First-principles data

trigonal MgBe5S2Te4 (P3m1, no. 156), -1.5% [0001] uniaxial strain; r2SCAN+SOC; strain-induced change in total energy: 2.002 meV/atom; uniaxial stress (+ tensile, − compressive): -2.004 GPa
2H-WSe2, [11-20]–[0001] shear strain: +5.4%; rev-vdW-DF2; strain-induced change in total energy: 2.884 meV/atom; tangential stress: 0.758 GPa
monoclinic Mg2Cd4TeSSe4 (C2/m, no. 12), (001) plane strained biaxially by -1.5%; SevenNet-l3i5 (machine-learned potential); strain-induced change in total energy: 3.300 meV/atom; mean in-plane stress σ∥ (positive = tensile): -1.536 GPa
monoclinic CaV2O6 (C2/m, no. 12), +0.5% [001] uniaxial strain; MACE-MPA-0 (machine-learned potential) (remark: doubtful: it relaxed to a cell whose proportions differ from the given one's by over 8%); strain-induced change in total energy: 0.057 meV/atom; uniaxial stress (+ tensile, − compressive): 0.205 GPa